{"compound": "Mg2In5Bi intermetallic", "space_group": "Pbam", "system": "(100) surface plane, 16.9 Å film", "method": "PET-MAD-S 1.6 (machine-learned potential)", "remark": "doubtful: the cells may differ in a second way, such as a distortion that only some of them made, so their differences needn't come from the stated change", "E_surf [J m-2]": 0.36}
{"compound": "YMnCo4 intermetallic", "space_group": "F-43m", "system": "V_{Co}⁰ center, 24-atom cell", "method": "r2SCAN", "remark": "doubtful: the result may have an error that comes from the set-up or the analysis", "average outward movement of the atoms coordinating the defect site [angstrom]": 0.039}
{"compound": "strontium silver rhodium fluoride SrAg2RhF8", "space_group": "P2/m", "system": "V_{Ag}⁰ center, 36-atom cell, from the pure elements", "method": "PBEsol", "remark": "doubtful: the cell isn't fully relaxed", "ΔE_f [eV]": 0.67}
{"compound": "Sr2Sn2Bi intermetallic", "space_group": "Cmmm", "method": "r2SCAN", "atomic volume [A^3/atom]": 33.8}
{"compound": "Pd13Al9 intermetallic", "space_group": "P-3m1", "system": "Co_{Pd} center (site 1 of 4), 1 in 26", "method": "SCAN+rVV10", "remark": "doubtful: it includes the strain energy of another functional's geometry", "ΔE_sub [eV]": 1.37}
{"compound": "Zn2SnGeAs4", "space_group": "I-4", "method": "PBEsol", "calculated density [g/cm³]": 5.434, "avg. NN distance r_NN [angstrom]": 2.464, "a-axis length [angstrom]": 5.753, "lattice constant c [angstrom]": 11.48, "mean nearest-neighbour (NN) distance of tin for a coordination number of 4 [angstrom]": 2.614, "mean nearest-neighbour (NN) distance of germanium for a coordination number of 4 [angstrom]": 2.456}
{"compound": "Mo6PtAg intermetallic", "space_group": "Pm-3", "system": "Ag_{Pt}⁰ center, 32-atom cell", "method": "r2SCAN", "near-Fermi-level density of states (DOS, window half-width ≈ 0.4 eV) [states/eV per atom]": 0.848}
{"compound": "CaPt2GaSi", "space_group": "P4/nmm", "system": "(100) surface, 6.2 Å film", "method": "rev-vdW-DF2", "remark": "doubtful", "vacuum work function [eV]": 4.07}
{"compound": "silver copper sulfide AgCuS6", "space_group": "C2/m", "system": "freestanding sheet, 1 layer", "method": "r²SCAN+D4", "remark": "doubtful: the cell's symmetry or starting geometry may have kept it from a lower structure", "formation energy per atom [eV/atom]": -0.04}
{"compound": "V2W3N5", "space_group": "P-6m2", "system": "neutral V-on-W antisite (site 2 of 2), 40-atom cell", "method": "HSE06", "near-Fermi-level density of states (DOS, window half-width ≈ 0.4 eV) [states/eV per atom]": 0.332}
{"compound": "HfRhNiZn intermetallic", "space_group": "I-4m2", "system": "(100) surface plane, 8.1 Å film", "method": "r2SCAN", "near-Fermi-level density of states (DOS, window half-width ≈ 0.2 eV) [states/eV per atom]": 0.558}
{"compound": "Nb2FePtSn2 intermetallic", "space_group": "I-42d", "method": "r2SCAN", "atomic volume [A^3/atom]": 18.9}